Simulation summary

## monoclinic Sn2Nb2O7 in #15, (110) slab
r2SCAN+rVV10 results
surface energy: 0.82 J/m2

## PdSn5Ge12O36 in C2
r2SCANh results
volume: 13.0 Å³/atom

## orthorhombic RbGa3O5 in #33
HSE06 results
computed least direct gap: 4.00 eV
computed band gap with spin-orbit coupling: 3.97 eV

## Li2Sc6Sb3Te6 in C2/m
r²SCAN results
volume: 27.1 Å³/atom